formula & symmetry & system & method & reaction energy for formation from competing phases with the BEEF-vdW functional [meV/atom] \\
\hline
MoAl₄ & Cm, monoclinic & compare: mixture & BEEF-vdW against the same mixture relaxed again & 34 \\
tricopper silicide & P6₃/mmc, hexagonal & compare: mixture & BEEF-vdW against the same mixture relaxed again & 22 \\